First-principles data

Within r2SCAN ΔSCF on HSE06 geometries, a Ga atom (bonded to 1 H at 1.54 Å and 3 N at 1.96 to 2.01 Å; bonded to the added H; 0.6 Å into the GaN from the interface at the Ga face (0001) of GaN) at an O vacancy with added H (charge -1; 0.9 Å into the amorphous SiO2 from the interface at the Ga face (0001) of GaN) in a stack of SiO₂/GaN (polar faces) (remark: atoms' shifts narrowly missed their lab check; one small model of the interface; atoms move off their sites) is found to have a ΔEB(Ga 2p) relative to the same atom in the defect-free system of -1.57 eV. Within DD-PBE0, O interstitial in 5:1:6 (In:Ga:Zn) amorphous In-Ga-Zn oxide (at a site where it rests at charge 0 as a peroxide ion, with O bonded to Zn at 1.97 Å, Zn at 1.99 Å, and O bonded to In at 2.15 Å, In at 2.24 Å) (remark: a learned potential made the glass; not checked against measurements, and a related check on crystals missed; one site in one model; includes a lasting rearrangement of the glass) is found to have a transition level ε(2−/0) measured down from the CBM of 0.93 eV. Within HSE06 on r2SCAN geometries, interstitial Mg in a-C:H (36 at.% H) (Fermi level at mid-gap) (remark: not checked against measurements; the glass is a bond-switching model; no lower charge was tried) is found to have a most stable charge state of 0.00 e. Within DD-r2SCAN, Sc on Si's site next to a vacancy of C in 4H-SiC in P63mc (in its lowest form at each charge) (remark: not checked against measurements) is found to have a transition level ε(0/1+) measured from the VBM of 1.61 eV, a pressure coefficient of ε(+1/0) − EV of 0 meV/GPa and a shift per unit pressure of the (+1/0) trap depth measured from the conduction band edge, EC − ET of 3 meV/GPa. Within r2SCAN, an O atom (bonded to 1 In and 3 Zn; 2.84 Å from the defect) at an O vacancy (charge +2; the missing O was bonded to 2 In and 2 Zn; nearest metals In at 2.4 Å, In at 2.5 Å, Zn at 2.5 Å, Zn at 2.9 Å and Zn at 2.9 Å) in amorphous oxide of In and Zn in the atomic ratio 1:3 (remark: such values missed their lab check; a learned potential made the glass; the sign means little, as η is near 1) is found to have an oxygen-17 quadrupolar coupling C_Q of 3.20 MHz and an EFG asymmetry parameter η of 0.93. Within r2SCAN, an O atom (bonded to 3 Ga; 3.65 Å from the defect) at interstitial H (charge +1; as a hydroxyl; nearest metals Zn at 2.5 Å, Ga at 2.5 Å, Ga at 2.6 Å, Zn at 2.6 Å and Ga at 2.7 Å) in a-In–Ga–Zn–O with cation ratio In:Ga:Zn = 1:4:1 (remark: not checked against measurements; a learned potential made the glass; without the cell's charged background, about 0.2 eV higher per unit of positive charge; with the core hole its sign may differ) is found to have an initial-state chemical shift of the O 1s binding energy from its mean in the defect-free film of -0.28 eV and an initial-state ΔBE(O 1s) vs. the same atom without the defect of -0.04 eV. An O atom (bonded to 2 In and 1 Ga; 2.86 Å from the defect) at interstitial H (charge +1; as a hydroxyl; nearest metals Zn at 2.4 Å, Zn at 2.5 Å, In at 2.6 Å, Ga at 2.6 Å and Ga at 2.8 Å) in amorphous In-Ga-Zn oxide (In:Ga:Zn = 4:1:1) was studied in LAK on r2SCAN geometries (remark: such values missed their lab check; a learned potential made the glass), where its oxygen-17 quadrupolar coupling C_Q equals 4.08 MHz. Within r2SCAN, an extra Ga atom in amorphous Y2O3 (charge +1, mean over cells' lowest sites) (remark: this method missed its lab check; a learned potential made the glass) is found to have a separation of the gallium atom from its closest neighbor of 1.93 Å. oxygen vacancy near the HfO₂/Ge(001) interface (5.7 Å into the amorphous HfO2 from interface 1, the upper (001) face of Ge against HfO2, total charge +1, reaction: H in the O vacancy → the vacancy + H on a nearby anion) was studied in r2SCAN (remark: one path at one site in one model; may include a change elsewhere in the stack; only H's modes are counted; not checked against measurements), where its zero-point energy of the transition state minus that of the reactant state, with hydrogen equals -0.079 eV, its zero-point vibrational energy (ZPVE) correction to the forward barrier height, deuterium case equals -0.056 eV, its zero-point shift of the backward barrier, protium equals -0.190 eV, its zero-point energy correction to the reverse barrier for deuterium equals -0.135 eV, its ZPE(final state) − ZPE(initial state), H isotope equals 0.112 eV and its zero-point energy correction to the reaction energy, with deuterium equals 0.079 eV. interstitial O₂ in an amorphous In–Ga–Zn oxide with atomic ratio In:Ga:Zn = 3:1:2 (at a site beside a void where it rests at charge 0 as a triplet O2 molecule, with O bonded to Zn at 2.27 Å, and O bonded to Zn at 2.13 Å, Fermi level at the conduction band minimum, against O2 gas) was studied in r2SCAN (remark: a learned potential made the glass; not checked against measurements, and a related check on crystals missed; without dispersion; one site in one model; includes a lasting rearrangement of the glass), where its charged-state formation energy (q = -1) equals 0.20 eV. Within TASK, a near-interface carbon interstitial in SiO₂/4H-SiC(11-20) (0.7 Å into the amorphous SiO2 from interface 2, bonded to 1 C + 1 O at charge +2, bonded to 1 C + 1 O + 1 Si at charge -2) (remark: one site in one model; the same calculation in HSE06 missed its lab check) is found to have a thermodynamic charge-state transition energy (+2/0) measured from the valence band top of 4H-SiC of 0.73 eV. diffusion of the pair of substitutional Si and a vacancy on Al sites along the (112)[1-10] symmetric tilt grain boundary in θ-CuAl2 was studied in RPBE (remark: not checked against measurements; the defect's lowest form includes an antisite, and might come apart), where its point-defect segregation energy from bulk CuAl₂ (negative if exothermic) equals -1.05 eV.